First-principles data

1. wurtzite GaN in P63mc, Li on Ga's site next to Si on Ga's site, charge +1, spin 1, about C1 symmetry, nucleus: N with 3 Ga at 1.90 to 1.92 Å and 1 Li at 1.93 Å, 3.37 Å from the atom with the most spin: r2SCAN on HSE06 geometries quadrupole coupling eQVzz/h of ¹⁴N -1.27 MHz, net spin on the atom (in its Voronoi cell) 0.121 electrons
2. hexagonal BN, Mg_B-N_B associate, at the measured lattice, charge 0, spin 1/2, about C1 symmetry, nucleus: N with 1 N at 1.31 Å, 1 B at 1.44 Å and 1 Mg at 1.94 Å, 1.31 Å from the atom with the most spin: PBEsol on HSE06 geometries (remark: the sign means little, as η is near 1) quadrupole coupling eQVzz/h of ¹⁴N 4.87 MHz
3. AlN, O_N-S_N associate, charge +1, spin 1/2, about C1 symmetry, nucleus: N with 4 Al at 1.86 to 1.90 Å, 1.86 Å from the atom with the most spin: r2SCAN on HSE06 geometries (remark: this charge is never the stable one) quadrupole coupling eQVzz/h of ¹⁴N -0.44 MHz, net spin on the atom (in its Voronoi cell) 0.055 electrons